Calculated properties

GaN(0001), with H on three in four of the top Ga atoms, surface Ga atom (bonded to 3 N; 0.5 Å below the surface's top heavy atom; one of 3 alike) / r2SCAN on r2SCAN+rVV10 geometries (remark: the slab has an unscreened polarization field) / Bader charge on Ga in the ground state 1.54 e / net Bader charge of the core-ionized gallium atom, core-hole charge included 1.81 e
bare a-InGaZnO4 surface, surface Ga atom (bonded to 3 O, and to N of the adsorbate; 1.1 Å below the adsorbate-free surface's top heavy atom) beside intact adsorbed SiH(NMe2)3, coverage 0.86 per nm² / r2SCAN on r2SCAN+rVV10 geometries (remark: one small patch, and a learned potential made the glass; at best metastable, as a reacted form is lower; a bond of the surface opens) / Bader charge on Ga in the ground state 1.87 e / net Bader charge of the core-ionized gallium atom, core-hole charge included 2.23 e
zinc-blende GaAs (F-43m, cubic), As vacancy, charge -1, atom: Ga with 3 As at 2.49 to 2.70 Å and 1 Ga at 2.78 Å, 2.1 Å from the defect / DFT-r2SCAN (remark: the vacancy's electrons may be shared out unevenly) / ground-state Bader charge of Ga 0.46 e / Ga Bader charge variation ΔQ with respect to the perfect lattice -0.21 e
hydroxylated β-Ga2O3(010) surface with 5.8 terminal and 5.8 bridging OH groups per nm², surface Ga atom (bonded to 4 O, and to N of the adsorbate; 1.8 Å below the adsorbate-free surface's top heavy atom) beside the adsorbed product of the step OH* + aniline → NHPh* + H2O, coverage 0.73 per nm² / r2SCAN on r2SCAN+rVV10 geometries (remark: the product may have lower forms) / Bader charge on Ga in the ground state 1.90 e / net Bader charge of the core-ionized gallium atom, core-hole charge included 2.27 e